Simulation summary

Task: estimate the LAK on r2SCAN geometries result for an O atom (bonded to 2 Ga and 1 Zn; 3.05 Å from the defect) at an O vacancy (charge 0; the missing O was bonded to 1 Ga and 3 Zn; nearest metals Zn at 1.5 Å, Ga at 1.7 Å, Zn at 1.8 Å, Zn at 2.5 Å and Ga at 3.3 Å) in Ga-Zn-O in the amorphous phase (Ga:Zn at. ratio 1:1) (remark: such values missed their lab check; a learned potential made the glass).
Answer: oxygen-17 quadrupolar coupling C_Q 5.36 MHz

Task: estimate the r²SCAN result for an O atom (bonded to 1 In and 3 Zn; 3.13 Å from the defect) at an O vacancy holding one H (charge +1; as H on metal; the missing O was bonded to 1 In and 3 Zn; nearest metals Zn at 1.9 Å, Zn at 2.0 Å, In at 2.3 Å, Zn at 2.4 Å and Zn at 3.1 Å) in In-Zn-O in the amorphous phase (In:Zn at. ratio 1:3) (remark: such values missed their lab check; a learned potential made the glass).
Answer: oxygen-17 quadrupolar coupling C_Q -1.27 MHz and EFG asymmetry parameter η 0.15

Q: What does HSE06 on r2SCAN geometries give for an O atom (bonded to 3 Zn; to 4 Zn without the defect; 2.55 Å from the defect) at an O vacancy holding one H (charge +1; as H on metal; the missing O was bonded to 1 In and 4 Zn; nearest metals Zn at 1.8 Å, Zn at 2.2 Å, In at 2.2 Å, Zn at 2.6 Å and Zn at 2.7 Å) in In-Zn-O in the amorphous phase (In:Zn at. ratio 1:5) (remark: such values missed their lab check; a learned potential made the glass)?
A: The oxygen-17 quadrupolar coupling C_Q is 3.35 MHz.

Q: What does HSE06 on r2SCAN geometries give for an O atom (bonded to 3 Ga; 3.44 Å from the defect) at an O vacancy holding one H (charge +1; as H on metal; the missing O was bonded to 3 Ga; nearest metals Ga at 1.7 Å, Ga at 1.8 Å, Ga at 2.4 Å, Ga at 3.0 Å and Ga at 3.1 Å) in amorphous-phase Ga2O3 (remark: such values missed their lab check; a learned potential made the glass; includes a lasting rearrangement of the glass)?
A: The oxygen-17 quadrupolar coupling C_Q is 3.74 MHz.

Q: What does r²SCAN give for an O atom (bonded to 1 In and 2 Ga; 3.75 Å from the defect) at an O vacancy holding one H (charge -1; as H on metal; the missing O was bonded to 3 In and 1 Ga; nearest metals In at 1.6 Å, In at 1.8 Å, In at 2.2 Å, Zn at 3.5 Å and Ga at 3.6 Å) in amorphous-phase InGaZnO4 (remark: such values missed their lab check; a learned potential made the glass; metals trap two of the electrons, and in HSE06 such forms are almost never as stable as charge +1)?
A: The oxygen-17 quadrupolar coupling C_Q is 5.50 MHz and the EFG asymmetry parameter η is 0.08.

Task: estimate the HSE06 on r2SCAN geometries result for an O atom (bonded to 1 Ga and 3 Zn; 3.20 Å from the defect) at an O vacancy holding two H (charge +2; as one H on metal and a hydroxyl; the missing O was bonded to 2 Ga and 1 Zn; nearest metals Ga at 1.8 Å, Zn at 1.9 Å, Ga at 2.0 Å, Ga at 3.2 Å and Ga at 3.4 Å) in amorphous In-Ga-Zn oxide (In:Ga:Zn = 1:1:4) (remark: such values missed their lab check; a learned potential made the glass).
Answer: oxygen-17 quadrupolar coupling C_Q -2.16 MHz

Task: estimate the HSE06 on r2SCAN geometries result for an O atom (bonded to 3 In and 1 Ga at 2.00 to 2.34 Å) in amorphous 3:1:1 indium-gallium-zinc oxide (defect-free quenched configuration #4) (remark: such values missed their lab check; a learned potential made the glass; the sign means little, as η is near 1).
Answer: oxygen-17 quadrupolar coupling C_Q -1.07 MHz

Task: estimate the HSE06 on r2SCAN geometries result for an O atom (bonded to 4 In at 2.00 to 2.62 Å) in amorphous In-Ga-Zn oxide (In:Ga:Zn = 2:2:1) (defect-free, quenched sample 4) (remark: such values missed their lab check; a learned potential made the glass).
Answer: oxygen-17 quadrupolar coupling C_Q 4.58 MHz

Q: What does r²SCAN give for an O atom (bonded to 3 In and 1 Zn; 2.96 Å from the defect) (the higher in coupling of 2 such) at an O vacancy holding one H (charge -1; as H on metal; the missing O was bonded to 1 Ga and 2 Zn; nearest metals In at 1.6 Å, In at 1.8 Å, Zn at 1.9 Å, Zn at 3.5 Å and In at 3.6 Å) in amorphous 5:1:3 indium-gallium-zinc oxide (remark: such values missed their lab check; a learned potential made the glass; it may ionize in a larger cell; metals trap two of the electrons, and in HSE06 such forms are almost never as stable as charge +1)?
A: The oxygen-17 quadrupolar coupling C_Q is 2.65 MHz and the EFG asymmetry parameter η is 0.83.

Task: estimate the r²SCAN result for an O atom (bonded to 1 In, 1 Ga and 2 Zn; 3.79 Å from the defect) at interstitial H (charge -1; as H on metal; nearest metals Ga at 1.7 Å, Zn at 1.8 Å, Ga at 2.2 Å, Ga at 2.6 Å and In at 3.5 Å) in amorphous 1:3:6 indium-gallium-zinc oxide (remark: such values missed their lab check; a learned potential made the glass; usually not the lowest form at this charge).
Answer: oxygen-17 quadrupolar coupling C_Q 1.74 MHz and EFG asymmetry parameter η 0.74

Task: estimate the LAK on r2SCAN geometries result for an O atom (bonded to 2 Ga and 1 Zn at 1.85 to 1.96 Å) in amorphous 1:2:1 indium-gallium-zinc oxide (defect-free quenched configuration #3) (remark: such values missed their lab check; a learned potential made the glass).
Answer: oxygen-17 quadrupolar coupling C_Q 5.79 MHz

Task: estimate the HSE06 on r2SCAN geometries result for an O atom (bonded to 3 Ga and 1 Zn; to 2 Ga and 1 Zn without the defect; 2.98 Å from the defect) at interstitial H (charge -1; as a hydroxyl; nearest metals Ga at 2.3 Å, Zn at 2.4 Å, Ga at 2.5 Å, Ga at 2.6 Å and Ga at 2.7 Å) in amorphous Ga-Zn oxide (Ga:Zn = 5:1) (remark: such values missed their lab check; a learned potential made the glass; metals trap two of the electrons, and in HSE06 such forms are almost never as stable as charge +1; includes a lasting rearrangement of the glass; the sign means little, as η is near 1).
Answer: oxygen-17 quadrupolar coupling C_Q -1.51 MHz

Q: What does r²SCAN give for an O atom (bonded to 1 In and 2 Ga; 3.15 Å from the defect) at an O vacancy (charge 0; the missing O was bonded to 4 In; nearest metals In at 1.8 Å, In at 2.2 Å, In at 2.3 Å, In at 2.4 Å and Ga at 3.6 Å) in In-Ga-O in the amorphous phase (In:Ga at. ratio 3:1) (remark: such values missed their lab check; a learned potential made the glass)?
A: The oxygen-17 quadrupolar coupling C_Q is 5.84 MHz and the EFG asymmetry parameter η is 0.32.

Q: What does LAK on r2SCAN geometries give for an O atom (bonded to 1 In, 1 Ga and 1 Zn at 1.81 to 2.04 Å) in amorphous 1:3:2 indium-gallium-zinc oxide (defect-free quenched configuration #1) (remark: such values missed their lab check; a learned potential made the glass)?
A: The oxygen-17 quadrupolar coupling C_Q is 4.09 MHz.

Task: estimate the LAK on r2SCAN geometries result for an O atom (bonded to 2 In and 2 Ga; 2.92 Å from the defect) at an O vacancy (charge +2; the missing O was bonded to 2 In and 2 Ga; nearest metals Ga at 2.3 Å, In at 2.3 Å, Ga at 2.6 Å, In at 2.6 Å and In at 3.4 Å) in amorphous In-Ga-Zn oxide (In:Ga:Zn = 4:2:3) (remark: such values missed their lab check; a learned potential made the glass).
Answer: oxygen-17 quadrupolar coupling C_Q 2.18 MHz

Q: What does r²SCAN give for an O atom (bonded to 1 In and 3 Zn; to 4 Zn without the defect; 2.20 Å from the defect) at an O vacancy (charge +2; the missing O was bonded to 2 In and 2 Zn; nearest metals Zn at 2.1 Å, In at 2.1 Å, In at 2.5 Å, Zn at 2.7 Å and Zn at 3.3 Å) in amorphous In-Ga-Zn oxide (In:Ga:Zn = 1:1:2) (remark: such values missed their lab check; a learned potential made the glass)?
A: The oxygen-17 quadrupolar coupling C_Q is 4.06 MHz and the EFG asymmetry parameter η is 0.84.